DFT results

GGA-PBE gives BaAg2As2 (space group #139) an electronic DOS in a window of about ±0.2 eV centered on the Fermi energy of 0.387 states/eV per atom.
LDA (VWN) gives Zr2Ni (space group #140) (under 6 GPa pressure) an electronic DOS in a window of about ±0.2 eV centered on the Fermi energy of 0.975 states/eV per atom.